Relaxed structures from a DFT study of the reaction Rh(EtCp)(cod)* → Rh(cyclo[CH2CH2CHCHCH2CHCHCH])(EtCp)* + H* on Rh(111) precovered with 7.6 O per nm²

They can include metastable forms and reference structures, such as a clean host or a free molecule. Learned potentials proposed many of the starting structures, and made any amorphous part.

A slab (O12Rh100), relaxed in rev-vdW-DF2 with the first 50 atoms held:
112
Lattice="13.4753 0 0 -6.7377 11.67 0 0 0 27.5" pbc="T T F"
Rh 0 1.556 6
Rh 2.695 1.556 6
Rh 5.39 1.556 6
Rh 8.085 1.556 6
Rh 10.78 1.556 6
Rh -1.347 3.89 6
Rh 1.348 3.89 6
Rh 4.043 3.89 6
Rh 6.738 3.89 6
Rh 9.433 3.89 6
Rh -2.695 6.224 6
Rh 0 6.224 6
Rh 2.695 6.224 6
Rh 5.39 6.224 6
Rh 8.085 6.224 6
Rh -4.043 8.558 6
Rh -1.347 8.558 6
Rh 1.348 8.558 6
Rh 4.043 8.558 6
Rh 6.738 8.558 6
Rh -5.39 10.892 6
Rh -2.695 10.892 6
Rh 0 10.892 6
Rh 2.695 10.892 6
Rh 5.39 10.892 6
Rh 1.348 0.778 8.2
Rh 4.043 0.778 8.2
Rh 6.738 0.778 8.2
Rh 9.433 0.778 8.2
Rh 12.128 0.778 8.2
Rh 0 3.112 8.2
Rh 2.695 3.112 8.2
Rh 5.39 3.112 8.2
Rh 8.085 3.112 8.2
Rh 10.78 3.112 8.2
Rh -1.347 5.446 8.2
Rh 1.348 5.446 8.2
Rh 4.043 5.446 8.2
Rh 6.738 5.446 8.2
Rh 9.433 5.446 8.2
Rh -2.695 7.78 8.2
Rh 0 7.78 8.2
Rh 2.695 7.78 8.2
Rh 5.39 7.78 8.2
Rh 8.085 7.78 8.2
Rh -4.043 10.114 8.2
Rh -1.347 10.114 8.2
Rh 1.348 10.114 8.2
Rh 4.043 10.114 8.2
Rh 6.738 10.114 8.2
Rh 13.466 0.003 10.338
Rh -2.693 4.672 10.327
Rh 5.398 4.664 10.347
Rh -4.045 7.009 10.34
Rh 4.049 7.002 10.321
Rh -0.008 9.329 10.325
Rh 8.076 0.003 10.377
Rh 10.776 0.004 10.389
Rh 1.358 2.332 10.363
Rh 4.044 2.329 10.387
Rh 6.736 2.326 10.374
Rh 9.426 2.344 10.377
Rh 12.128 2.322 10.37
Rh -0.004 4.667 10.355
Rh 2.705 4.681 10.357
Rh 8.072 4.664 10.44
Rh -1.36 7.01 10.376
Rh 1.35 7.014 10.366
Rh 6.733 6.991 10.433
Rh -5.395 9.35 10.364
Rh -2.714 9.343 10.387
Rh 2.7 9.347 10.365
Rh 5.391 9.323 10.37
Rh -4.047 11.658 10.392
Rh -1.343 11.666 10.379
Rh 1.354 3.955 12.523
Rh -0.02 6.238 12.516
Rh 1.326 8.517 12.548
Rh 4.04 8.532 12.547
Rh 5.417 1.537 12.641
Rh 0.01 1.6 12.561
Rh 8.096 1.556 12.641
Rh -1.253 3.896 12.558
Rh 3.982 3.907 12.58
Rh -2.637 6.245 12.592
Rh 2.616 6.227 12.595
Rh -1.395 8.486 12.58
Rh -4.054 8.594 12.596
Rh 5.357 10.873 12.575
Rh 10.861 1.522 12.654
Rh 2.692 1.622 12.653
Rh 6.747 3.894 12.688
Rh 9.497 3.912 12.672
Rh 5.381 6.234 12.687
Rh 8.103 6.235 12.688
Rh 6.715 8.562 12.655
Rh -0.007 10.823 12.7
Rh 2.74 10.838 12.654
Rh -5.412 10.929 12.713
Rh -2.744 10.86 12.683
O 10.951 3.131 13.838
O 5.288 4.626 13.845
O 3.902 7.06 13.833
O 4.042 0.814 13.869
O 9.472 0.754 13.853
O 1.264 0.907 13.873
O 6.777 2.304 13.892
O 9.544 5.502 13.863
O 8.128 7.837 13.862
O -1.408 9.958 13.865
O 1.397 9.965 13.853
O 6.608 10.147 13.876
